Ca6LiNa2N3Se3 (space group C2/m, No. 12), (100)-plane biaxial strain: +3% by r²SCAN (remark: doubtful: the differences between the cells may be largely numerical noise or rounding) => minimum distance from Na to its nearest neighbors 2.287 Å, distance from Na to its farthest first-shell neighbor 2.343 Å